{"formula": "clean TiN(100) surface", "case": "ordered monolayer of the phosphonic acid C4H11O3P (R-PO(OH)2 → RPO3* + H2, R = butyl), 3.74 × 10¹⁴ molecules/cm², 1 per cell", "xc": "rev-vdW-DF2", "no. of gauche bonds in tails [per cell]": 0, "average number of bonds to the surface [per molecule]": 3, "average O(molecule)–Ti(surface) bond distance [Å]": 1.99}
{"formula": "rutile polymorph of TiO₂", "case": "(001) film at 25% of the full misfit strain on RhO₂, space group P42/mnm", "xc": "r2SCAN+rVV10", "remark": "not checked against measurements", "O contribution to the valence band maximum": 0.98, "Ti contribution to the conduction band minimum": 0.97}